DFT results

r2SCAN predicts that orthorhombic WFePt2 intermetallic (No. 47) has a states at the Fermi level of 0.54 per eV per atom. r2SCAN gives La2Rh4InSb3 (P-4m2) a states at the Fermi level per eV per atom of its element (La 5d) of 0.68, a states at the Fermi level per eV per atom of its element (La 4f) of 0.079, a states at the Fermi level per eV per atom of its element (Rh 4d) of 0.54, a states at the Fermi level per eV per atom of its element (In 5s) of 0.049, a states at the Fermi level per eV per atom of its element (In 5p) of 0.49 and a states at the Fermi level per eV per atom of its element (Sb 5s) of 0.019.